DFT results

Tl$_8$B$_2$Se$_6$BrCl in No. 160 (wavelength: 1550) was studied in crystal optics for second-harmonic generation (r²SCAN's bands, shifted to HSE06's gap), where its Δn(1550 nm) equals 0.046 and its shortest phase-matched second-harmonic wavelength equals 1206 nm.